Computed values

crystal & symmetry & system & method & result \\
\hline
SrAl & - & (10-10) film, about 12 Å thick, with In for the outermost Al & HISS+SOC & vacuum work function 2.92 eV \\
Ta3Mo(100) surface & P4/nmm & 9.7 Å slab & DFT (PBEsol) & D(E) averaged from about 0.2 eV below to about 0.2 eV above EF 1.223 states/eV per atom \\